Crystal  Space group  Case  Method  Remark  Result
monoclinic hafnium dioxide  P2₁/c  (Nb_Hf–Hᵢ) defect complex, in its lowest form at each charge  DD-r²SCAN  the supercell may bias an open shell's anisotropy; not checked against measurements  lowest principal value of the elastic dipole tensor for q = +1, E_F = E_VBM (positive = expansive) -4.3 eV; middle principal elastic dipole moment at charge +1, Fermi level at VBM (sign convention: positive expands the crystal) -2.5 eV; largest eigenvalue of the defect force-dipole tensor at charge +1, with the Fermi level at the valence band edge (positive when the defect expands the lattice) 2.6 eV
reaction Rh(CH₃)(CO)₂* + H* → Rh(CO)₂* + CH₄* on the Rh(100) surface  -  -  RPBE//rev-vdW-DF2  the saddle is only one stage's, and another may be higher; DFT didn't follow the whole path  activation barrier from reactants adsorbed at infinite separation 0.29 eV
aluminium nitride  P6₃mc  (101̄0) cleavage through a layer of interstitial Fe, wurtzite structure, 1.62 Fe per nm² or 1 per 4 primitive cells of the plane, neutral cell, cut between atomic planes 1.79 Å apart, with Al and N outermost on both sides  r²SCAN+rVV10 on r²SCAN geometries  not checked against measurements  W_sep(with Fe) − W_sep(pure) per Fe atom for rigid cleavage -3.26 eV; peak cohesive stress in unrelaxed cleavage, approximated by the stress at r2SCAN's peak-stress opening 37.8 GPa; peak traction change Δσ_max/σ_max,0 relative to the pure crystal (estimated at the r²SCAN peak opening) -16.5 %
the gas-phase reaction Ru(dmpd)2 + C6H5OH → Ru(OC6H5)(dmpd) + Hdmpd  -  second reactant: a molecular model of a phenolic hydroxyl; surface modeled: an oxidised carbon mask, or a resist; Hdmpd: 2,4-dimethyl-1,3-pentadiene, dmpd: 2,4-dimethylpentadienyl  transition-state theory with Eckart tunneling on PBE0-D3(BJ)//ωB97X-D3(BJ)  not checked against measurements; part of the path wasn't followed, so the barrier may be higher  log10(k_∞/cm³ molecule⁻¹ s⁻¹) at 100 °C -24.0; log10(k_∞/cm³ molecule⁻¹ s⁻¹) at 200 °C -21.9; log10(k_∞/cm³ molecule⁻¹ s⁻¹) at 300 °C -20.9; log10(k_∞/cm³ molecule⁻¹ s⁻¹) at 400 °C -20.1
originally unterminated anatase TiO₂(001) in which 10.9 oxygen atoms per nm² have each been exchanged for 2 fluorine  -  removal of one surface atom as TiF4(g), 1.28 nm² cell  HSE06//r²SCAN+rVV10  not checked against measurements; a rebuilt layer, which a real surface needn't reach; an upper bound; the starting surface has a lower form  ΔE_removal at the most favorable site found, with any ligands drawn from the surface 0.60 eV
otherwise H-terminated C(110) diamond surface  -  reaction PH2* → PH* + H* (decomposition of an adsorbed fragment; the group's H moves to a surface C atom that is bonded to its site) at two bonded surface atoms (C-PH2 and bare C), 1.07 nm² cell  r²SCAN+rVV10  its k-points omit Γ, so the gap may be too wide  calculated initial band gap E_g of the thin slab with its surface states 2.27 eV; calculated E_gap (thin slab, incl. surface states, TS) 1.51 eV; calculated HOMO–LUMO gap of the thin slab with adsorbed reaction products (including surface states) 1.51 eV
otherwise H-covered Si(001)-2×1, with its top layer of Ge  -  loss peak (mostly the symmetric Si-H stretch of SiH2 bonded to two Ge) in the infrared difference spectrum (after less before, reacting groups only, field normal to the surface, 20 cm-1 line width) of the step SiH2* → Si* + H2(g) (bridging the two atoms of one dimer (Ge and Ge)), 2.4 nm² cell  r²SCAN+rVV10  the product may have lower forms  harmonic frequency 2197 1/cm
wurtzite GaN  P63mc  Al on Ga's site next to a vacancy of Ga, net spin 1 μB at charge -2 and 0 μB at charge -3  HSE06 + one-dimensional multiphonon theory  such values missed their lab check badly, and real capture can be far faster  electron-capture cross section of the -2 charge state at 300 K, direct multiphonon process 2e-20 cm²; electron-capture cross section of the -2 charge state at 150 K, direct multiphonon process 2.1e-21 cm²; electron-capture cross section of the -2 charge state at 450 K, direct multiphonon process 5.7e-20 cm²; C_n (300 K, direct multiphonon capture, defect charge q = -2 before capture) 5.1e-13 cm³/s; apparent activation energy for thermally activated electron capture, from σ_n(T) near 300 K, capture at charge -2 0.07 eV